DFT results

| compound | symmetry | functional | lowest optical phonon at the zone centre (negative if imaginary) [cm⁻¹] |
|---|---|---|---|
| YMg5Ca2 | I4/mmm, No. 139 | GGA-PBEsol | 77.68 |
| BiMgCs | P4/nmm, No. 129 | PET-MAD-S 1.6 (machine-learned potential) | 47.80 |
| In2CuAgS4 | I-42m, No. 121 | GGA-PBEsol | 48.97 |
| ZnIrZr2 | P21/m, No. 11 | MACE-MPA-0 (machine-learned potential) | 73.77 |
| ordered In0.4Ga0.6As0.4Sb0.6 | Imm2, No. 44 | PET-OMAD-S+D3(BJ) (machine-learned potential) | 33.02 |
| GaAu2Y3Mg3 | P-62m, No. 189 | GGA-PBEsol | 77.43 |
| YScSb2 | Pmmn | PET-MAD-S 1.6 (machine-learned potential) | 56.17 |
| In5PAs4 | Imm2 | GGA-PBEsol | 44.23 |
| Ga5N2P2Sb | R3m, No. 160 | GGA-PBEsol | 29.92 |
| Au2Nb | I4/mmm, No. 139 | PET-OMat-S (machine-learned potential) | 77.18 |
| SrPtZn | Pnma | SevenNet-l3i5 (machine-learned potential) | 45.33 |
| ordered Ta0.2Nb0.8Mn | P4/mmm, No. 123 | PET-OMat-S (machine-learned potential) | 55.00 |